compound, symmetry, system, functional, remark, result
ScGaO3, #194, +1.2% biaxial strain in the (11-20) plane, PET-OMat-S (machine-learned potential), -, "elastic strain energy 2.789 meV per atom; average in-plane normal stress (+ tensile, − compressive) 3.301 GPa"
Ga2AlAs3, #8, -, DFT (PBE), -, cell parameter a 21.09 Å; b 4.063 Å; unit-cell edge length c 7.032 Å; mass per unit volume 4.573 g/cm3; average nearest-neighbor distance 2.484 Å
Sr2RuNbO6, #87, -, MACE-MPA-0 (machine-learned potential), -, volume 13.1 A^3/atom
Zr2V3Fe, #166, -, WC, -, ΔH_f -0.14 eV atom⁻¹
MoSe3, P21/m, -, DFT-LDA, without LO-TO splitting, top zone-centre optical mode 369 1/cm
In2GaSb2As, P3m1, -, PET-OMat-S (machine-learned potential), -, lowest optical-branch frequency at the BZ center (negative for an imaginary mode) 22.84 1/cm
HfZrS2TeSe, #6, -2.4% biaxial strain in the (001) plane, CHGNet 0.3.0+D3(BJ) (machine-learned potential), -, volume 23.8 A^3/atom
Hf2Zr2Se5Te3, #6, "+2.4% biaxial strain in the (100) plane, other dimensions held", PBE+D3(BJ), -, theoretical electronic band gap 0.00 eV